{"formula": "BaP₂B₂O₇", "sg": "R-3m", "xc": "r2SCAN", "mean atomic volume [Å3/atom]": 12.1}